Within HSE06 on r2SCAN geometries, an O atom (bonded to 1 In and 2 Zn; 2.68 Å from the defect) at an O vacancy holding two H (charge +2; as one H on metal and a hydroxyl; the missing O was bonded to 1 In and 3 Zn; nearest metals Zn at 1.9 Å, Zn at 1.9 Å, In at 2.4 Å, Zn at 2.5 Å and Zn at 3.0 Å) in indium zinc oxide (amorphous, 1 In per 3 Zn) (remark: such values missed their lab check; a learned potential made the glass) is found to have a quadrupole coupling C_Q of ¹⁷O of 4.61 MHz.

Within r²SCAN, an O atom (bonded to 2 In and 2 Ga; 3.20 Å from the defect) at an O vacancy holding two H (charge +2; as one H on metal and a hydroxyl; the missing O was bonded to 2 In and 1 Zn; nearest metals In at 2.1 Å, In at 2.1 Å, Zn at 2.6 Å, Zn at 3.6 Å and Zn at 3.6 Å) in a-InGaZnO₄ at a low density of 5.53 g/cm³ (remark: such values missed their lab check; a learned potential made the glass) is found to have a quadrupole coupling C_Q of ¹⁷O of 1.54 MHz and a field-gradient asymmetry η of 0.48.

An O atom (bonded to 1 In, 1 Ga and 1 Zn; to 2 In, 1 Ga and 1 Zn without the defect; 3.47 Å from the defect) at interstitial H (charge -1; as a hydroxyl; nearest metals Zn at 2.4 Å, Zn at 2.7 Å, In at 2.7 Å, In at 2.7 Å and In at 2.8 Å) in amorphous 1:3:6 indium-gallium-zinc oxide was studied in r²SCAN (remark: such values missed their lab check; a learned potential made the glass; metals trap two of the electrons, and in HSE06 such forms are almost never as stable as charge +1; includes a lasting rearrangement of the glass), where its quadrupole coupling C_Q of ¹⁷O equals 4.41 MHz and its field-gradient asymmetry η equals 0.63.

An O atom (bonded to 2 In and 1 Ga; 1.77 Å from the defect) at interstitial H (charge +1; as a hydroxyl; nearest metals Ga at 2.4 Å, In at 2.6 Å, In at 2.6 Å, In at 2.9 Å and Ga at 3.2 Å) in amorphous 4:1:1 indium-gallium-zinc oxide was studied in LAK on r2SCAN geometries (remark: such values missed their lab check; a learned potential made the glass), where its quadrupole coupling C_Q of ¹⁷O equals 3.24 MHz.